First-principles data

When a Zn atom (bonded to 4 O; to 5 O without the defect; 2.39 Å from the defect) at an O vacancy (charge +2; the missing O was bonded to 2 Ga and 1 Zn; nearest metals Ga at 2.3 Å, Zn at 2.4 Å, Ga at 2.6 Å, Ga at 3.5 Å and Ga at 3.6 Å) in amorphous 1:4:1 indium-gallium-zinc oxide is calculated with DFT-r2SCAN (remark: not checked against measurements; a learned potential made the glass; without the cell's charged background, about 0.2 eV higher per unit of positive charge; with the core hole its sign may differ), the initial-state Zn 1s binding-energy shift (relative to its element's mean in the defect-free film) is 0.23 eV and the initial-state Zn 1s binding-energy shift (relative to the same atom without the defect) is 0.64 eV.
We ran HSE06 ΔSCF on r2SCAN+rVV10 geometries on an In atom (bonded to 3 C, and to O of the surface) of intact adsorbed InMe3 on α-quartz SiO2(10-10) with 7.6 vicinal ≡Si-OH per nm² (coverage 0.76 × 10¹⁴ cm⁻²) (remark: its lab check passed, but had no case like this; its calibration, in a metal, may not carry over) and found that its core-level In 3d5/2 binding energy (from the vacuum level of the adsorbate-free surface, calibrated to one measured line) is 449.55 eV.
When the etch step FNO(g) → F (held as an anion, near the surface but with no covalent bond to it) + NO (near the surface, with no covalent bond to it), with none of the surface's bonds parted, where the NO is held as a cation (the first reaction of FNO near the Si-Si back bond of (*Si)2(*SiCl)SiCl) on Si(100)-(2×1):Cl with one Cl per dimer atom (simulation cell of 1.18 nm²) is calculated with RPBE//r2SCAN+rVV10 (remark: not checked against measurements), the adsorption energy before reaction (negative if bound) is 0.60 eV and the reaction energy (from the separated reactants to the product) is 0.56 eV.
We ran DFT-HSE06 on the complex formed by Nb substituting for Hf and an interstitial F atom (Nb_Hf–F_i) in monoclinic HfO2 (charge +1, spin 1/2, about C1 symmetry, nucleus: O with 1 F at 2.09 Å, 3 Hf at 2.18 to 2.23 Å and 1 O at 2.23 Å, with the most spin) and found that its isotropic ¹⁷O hyperfine coupling a is -64.8 MHz, its axial ¹⁷O hyperfine coupling b (A∥ = a + 2b) is -116 MHz, its quadrupole coupling eQVzz/h of ¹⁷O is -11.5 MHz, its field-gradient asymmetry η is 0.19, its net spin on the atom (in its Voronoi cell) is 0.720 electrons and its net s spin on the atom (in its PAW sphere) is 0.013 electrons.
We ran HSE06 on r2SCAN geometries on a Ga atom (bonded to 4 O; 3.55 Å from the defect) at an O vacancy (charge +2; the missing O was bonded to 3 Ga; nearest metals Ga at 2.0 Å, Ga at 2.2 Å, Ga at 2.2 Å, Ga at 3.1 Å and Ga at 3.6 Å) in amorphous GaZnO_x (Ga/Zn = 5/1) (remark: such values missed their lab check; a learned potential made the glass) and found that its quadrupole coupling C_Q of ⁷¹Ga is 21.7 MHz.
We ran DFT-HSE06 on Ga substituting for Zr (GaZr) in monoclinic ZrO2 (charge +2, spin 3/2, about C1 symmetry, nucleus: O with 2 Zr at 2.05 to 2.11 Å and 1 O at 2.30 Å, 3.07 Å from the atom with the most spin) (remark: a lower, rearranged state exists) and found that its principal ¹⁷O hyperfine value (smallest in size) is 17.1 MHz, its principal ¹⁷O hyperfine value (middle in size) is 17.9 MHz, its principal ¹⁷O hyperfine value (largest in size) is -83.0 MHz and its core-polarization part of the isotropic ¹⁷O hyperfine coupling is 28.9 MHz.
When Fe diffusing by the vacancy mechanism in Ag (Fm-3m, #225) (on the Ag sublattice, in a pair with one Ag vacancy) is calculated with DFT-r2SCAN (remark: not checked against measurements), the migration barrier (in all three dimensions) is 0.69 eV, the top of the highest hop in which the guest moves (above the lowest guest-vacancy pair) is 0.69 eV and the solute-vacancy binding energy (positive if they attract) is 0.00 eV.
When a Ga2SSe bilayer of GaSe-type layers in AbbA BaaB stacking, the lower layer S-Ga-Ga-Se and the upper Se-Ga-Ga-S from the bottom (stacking notation starts at the bottom, capitals mark anions) is calculated with rev-vdW-DF2 with spin-orbit coupling (remark: not checked against measurements), the theoretical band gap is 1.61 eV.
When the reaction Ru(Me-amd)2(CO)2* + O* → Ru(CH3NC(CH3)NCH2)(Me-amd)(CO)2* + OH* on Ru(0001) precovered with 7.5 O per nm² (1.59 nm² cell, Me-amd: N,N'-dimethylacetamidinate) is calculated with RPBE//rev-vdW-DF2 (remark: the clean surface was searched harder than the layer; the clean surface's cell may differ in width), the energy of the transition state less that on the clean surface, both relative to the gas is 2.77 eV.
We ran optB88-vdW//rev-vdW-DF2 on AlH2Cl adsorbed on Al-terminated NiAl(100) (remark: the same calculation in rev-vdW-DF2 missed its lab check) and found that its adsorption energy (negative if bound) is -2.64 eV and its formation energy (against Al(s), HCl(g) and H2(g)) is -3.03 eV.
We ran r2SCAN+rVV10 + transition-state theory with a kT/h prefactor on a normal Si–O bond near the interface of SiO2 with the polar faces of GaN (1.3 Å into the amorphous SiO2 from interface 1, the Ga face, (0001), of GaN against SiO2, total charge 0, reaction: Si-O + NH3 → Si-NH2 + H-O) (remark: one path at one site in one model; not checked against measurements) and found that its log10 of the zero-point-corrected forward rate per second (at 125 °C) is -29.0, its log10 of the zero-point-corrected forward rate per second (at 400 °C) is -11.6, its log10 of the zero-point-corrected reverse rate per second (at 125 °C) is -25.0 and its log10 of the zero-point-corrected reverse rate per second (at 400 °C) is -9.3.
We ran r2SCAN-D4//ωB97X-D3(BJ) on the gas-phase dissociative electron attachment e⁻ + ScCl2(OtBu) → ScCl2 + OtBu⁻ (remark: not checked against measurements) and found that its thermochemical threshold energy at 0 K is 3.41 eV.
We ran DFT-r2SCAN on an Bi atom inserted into amorphous La2O3 (charge state +2, EF at midgap, averaged over the lowest-energy site of each cell) (remark: not checked against measurements; a learned potential made the glass; an electronic state is unsure; the glass settled further in some cells) and found that its solution energy (against bulk Bi) is 0.57 eV and its solution energy (against a free Bi atom) is -1.71 eV.
When the etch step (*N)SiF3 + Cl2(g) → *NCl + SiClF3(g) (Cl2 breaking the last Si-N back bond; once the site has reacted with 2 HF; the site also has a dative bond) on β-Si3N4(0001) (NH2: 6.0 nm⁻², NH: 6.0 nm⁻²) (simulation cell of 1.50 nm²) is calculated with HSE06-D3(BJ)//r2SCAN+rVV10 (remark: not checked against measurements; the reference surface relaxed to a lower form), the adsorption energy before reaction (negative if bound) is -0.38 eV.
We ran r2SCAN+rVV10 on diamond(100)-(2×1), with one H on each dimer atom, after replacing 1.0 H per nm² by F (surface area of 1.01 nm² per cell) and found that its mean Bader charge (added F bonded to 1 C) is -0.69 e and its mean F-C bond length (added F bonded to 1 C) is 1.401 Å.
When the complex formed by Cd substituting for Ga and O substituting for P (CdGa–OP) in GaP (charge -1, spin 1/2, about C3v symmetry, nucleus: Ga with 4 P at 2.36 to 2.38 Å, 4.0 Å from the atom with the most spin, mean of 6 alike) is calculated with PBEsol on HSE06 geometries (remark: this charge is never the stable one; probably depends on the cell's size), the net spin on the atom (in its Voronoi cell) is 0.016 electrons.
We ran ωB97M-V/SMD//B3LYP-D4 on the second intermediate in the aqueous cleavage of the B-N bond of B(NH2)(OH)-NHB(NH2)2 (a cluster model of boron nitride) by HF (3 further explicit waters, etchant at 1 mol/L, associative path; at this point: adduct) and found that its B-N Wiberg bond order (bond to the leaving group) is 0.65, its intrinsic atomic orbital charge on the central B is 0.94 e, its intrinsic atomic orbital charge on the leaving N is -0.76 e and its B-F Wiberg bond order (new bond) is 0.73.
We ran PBE0-D3(BJ)/SMD//B3LYP-D4 on the aqueous scission of the indium–nitrogen bond in In(OH)2(H2O)-NHIn(OH)2(H2O) (a molecular model for InN) by HF in the presence of H3O⁺ (extra explicit H2O: 3, etchant: 1 mol/L, preassociated, pathway: metal binds incoming ligand first) (remark: this method missed its lab check; includes the metal's uptake of water; the metal may hold too few waters; forms with a further bridge, which can be much lower, were left out) and found that its Gibbs energy of the first transition state relative to the separated reactants (In-F forms, 25 °C) is -65.9 kJ/mol and its Gibbs energy of the product complex relative to the separated reactants (25 °C) is -126.4 kJ/mol.
We ran LC-ωPBE-D3(BJ)/SMD//B3LYP-D4 with no outer waters on the aqueous conversion of [Ce(C10H12N2O8)(H2O)2] (distorted dodecahedral, singlet, ligand bound by 2 amine N and 4 carboxyl O) to [Ce(C10H12N2O8)(H2O)3] (tricapped trigonal prismatic, singlet, ligand bound by 2 amine N and 4 carboxyl O) (balanced by liquid water; ligand, in any protonation state: ethylenediaminetetraacetate) (remark: not checked against measurements) and found that its standard Gibbs energy change at 25 °C is 42.8 kJ/mol.
We ran LAK on r2SCAN geometries on ZnO (P63mc) with Bi on 6.25% of the Zn sites (2.6×10²¹ cm⁻³) (periodic array of neutral dopants, at the undoped r2SCAN lattice, no spin-orbit coupling) (remark: not checked against measurements) and found that its theoretical band gap of the undoped host is 1.464 eV.
We ran LAK on r2SCAN geometries on an O atom (bonded to 1 In, 1 Ga and 2 Zn; 2.54 Å from the defect) at interstitial H (charge -1; as a hydroxyl; nearest metals Zn at 2.4 Å, In at 2.6 Å, In at 2.7 Å, Ga at 2.9 Å and Zn at 2.9 Å) in amorphous 1:1:2 indium-gallium-zinc oxide (remark: such values missed their lab check; a learned potential made the glass; it may ionize in a larger cell; metals trap two of the electrons, and in HSE06 such forms are almost never as stable as charge +1; includes a lasting rearrangement of the glass) and found that its quadrupole coupling C_Q of ¹⁷O is 2.40 MHz.
When the aqueous cleavage of the Si-C bond of SiF3-CH2Cl (a cluster model of a low-k film, as made or after a plasma) by acid hydrolysis with H3O⁺ (3 further explicit waters, etchant at 1 mol/L, associative path) is calculated with LC-ωPBE-D3(BJ)/SMD//B3LYP-D4 (remark: this method missed its lab check; probably too high, as the hydronium must stay beside the bond), the Gibbs energy of the reactant complex relative to the separated reactants (25 °C) is 39.1 kJ/mol, the Gibbs energy of the first transition state relative to the separated reactants (Si-O forms and H transfer, 25 °C) is 83.6 kJ/mol, the Gibbs energy of the intermediate relative to the separated reactants (adduct, 25 °C) is 64.6 kJ/mol, the Gibbs energy of the second transition state relative to the separated reactants (Si-O forms, Si-C breaks and H transfer, 25 °C) is 178.3 kJ/mol and the Gibbs energy of the product complex relative to the separated reactants (25 °C) is -48.6 kJ/mol.
We ran harmonic transition-state theory on rev-vdW-DF2 on the surface reaction Al(dmap)(CH3)* -> Al(CH3)* + dmap* over the Al-terminated (10-11) surface of Ni2Al3 (dmap: 1-dimethylamino-2-propoxide) (remark: this method missed its lab check on barriers; DFT didn't follow the whole path) and found that its log10 of the forward rate constant in s⁻¹ (200 °C) is 2.6, its log10 of the forward rate constant in s⁻¹ (300 °C) is 4.4, its log10 of the forward rate constant in s⁻¹ (400 °C) is 5.6 and its log10 of the backward rate constant in s⁻¹ (300 °C, per site at unit coverages) is 1.9.
When an interstitial Au atom (Au_i) in sapphire (Al2O3) (charge-state-specific ground-state geometry) is calculated with DD-r2SCAN (remark: not checked against measurements), the lowest principal value of the elastic dipole (positive if it expands the crystal) (charge +1, Fermi level at the valence band top) is 31.0 eV, the middle principal value of the elastic dipole (positive if it expands the crystal) (charge +1, Fermi level at the valence band top) is 35.4 eV and the highest principal value of the elastic dipole (positive if it expands the crystal) (charge +1, Fermi level at the valence band top) is 53.8 eV.
We ran DFT-HSE06 on near-interfacial Ga_i defect in an a-HfO2/a-In3GaZn2O8 stack (0.0 Å into the amorphous In3GaZn2O8 from interface 2, bonded to 4 O at charge +3, bonded to 1 Ga + 3 O at charge +1) (remark: one site in one model) and found that its net spin moment (charge state +1) is 0.00 μB, its length of the Ga atom's shortest bond, to O (charge state +1) is 1.870 Å and its intrinsic atomic orbital (IAO) charge of the Ga atom (charge state +1) is 0.48 e.
We ran DFT-r2SCAN on Mo impurity at the Σ9 (221)[1-10] symmetric tilt grain boundary in face-centered cubic Rh (area per solute atom of 0.87 nm²) (remark: not checked against measurements; the host has moments that may be an artifact) and found that its free-surface segregation energy from a substitutional site in bulk Rh (negative if bound) (solute at its most stable site on either fracture surface) is -0.36 eV.
When a single W adatom on Ti-substituted Mo(110) (Ti in 1/4 of the top layer) is calculated with RPBE (remark: the same calculation in r2SCAN+rVV10 missed its lab check on metal adatoms; the added element's arrangement is assumed), the adsorption energy from the free atom (negative if bound) is -6.091 eV.
When gaseous BiOCl (name: chlorooxobismuth) is calculated with binary-encounter-Bethe (BEB) theory on G0W0 levels//ωB97X-D3(BJ) (remark: not checked against measurements), the total electron-impact ionization cross section at 12 eV is 0.410 Å², the total electron-impact ionization cross section at 15 eV is 1.99 Å², the total electron-impact ionization cross section at 20 eV is 4.29 Å², the total electron-impact ionization cross section at 30 eV is 7.27 Å², the total electron-impact ionization cross section at 50 eV is 9.52 Å² and the total electron-impact ionization cross section at 70 eV is 9.87 Å².
When the reaction 7/3 Al(C2H5)3(g) + RuCl4(g) → RuAl(s) + 4/3 AlCl3(g) + 7 C2H4(g) + 7/2 H2(g) is calculated with ωB97M(2) with measured sublimation enthalpies and rev-vdW-DF2's formation energy of the solid (remark: the same calculation in ωB97M-V missed its lab check), the reaction enthalpy at 298 K is -2.17 eV.
We ran r2SCAN+rVV10 on rescaled rev-vdW-DF2 geometries on outward diffusion of N at the Ni/Si-terminated NiSi(010) surface (axes b < a < c, the most weakly bound atom of an adsorbed layer of 10.4 N atoms/nm² (6 per cell), with the others left on the surface, from its most stable site up to 2.15 Å deep to that on the surface) (remark: not checked against measurements; a host atom moved far off its site; metastable, as a structure with a displaced host atom lies lower; a lower route may have been missed; a lower minimum on the inner side makes the barrier from there higher; the saddle leads to a state with a displaced host atom) and found that its overall barrier (without zero-point energy) is 0.91 eV.
We ran HSE06 (partly with r2SCAN force constants) + T-matrix on Au substituting for Ga (AuGa) in ZnInGaO4 (R3m, #160) (ordered cell, neutral defect) (remark: not checked against measurements; the real, disordered material conducts heat much less well) and found that its lowest resonant phonon-scattering frequency (sharp or broad, from the scattering phase shifts) is 1.7 THz.
We ran transition-state theory on RPBE with r2SCAN+rVV10's prefactor on Zn/Au(111) (single adatom, B step, triangular microfacet) (remark: the same calculation in r2SCAN+rVV10 missed its lab check on barriers) and found that its rate per path of descending the step by a hop (25 °C) is 4.5e+10 s⁻¹ and its rate per path of descending the step by a hop (100 °C) is 1e+11 s⁻¹.